one Pt atom adsorbed on the Ru(0001) slab with an applied equibiaxial tensile strain of 3% | transition-state theory on RPBE (remark: not checked against measurements; the prefactor is assumed, and may be tenfold off) | per-path rate constant for hopping in the lowest-barrier direction at 25 °C 1.8e+06 s⁻¹ | per-path rate constant for hopping in the lowest-barrier direction at 100 °C 4.6e+07 s⁻¹ | per-path rate constant for hopping in the lowest-barrier direction at 250 °C 2e+09 s⁻¹ | per-path rate constant for hopping in the lowest-barrier direction at 400 °C 1.8e+10 s⁻¹